C15 LaOs2 (#227), r2SCAN structure
functional: PBEsol + Boltzmann transport with a constant relaxation time
remark: the same calculation in r2SCAN missed its lab check on Hall coefficients for a constant mean free path
ordinary weak-field Hall coefficient at 295 K (negative if electron-like): 2.02 ×10⁻¹⁰ m³/C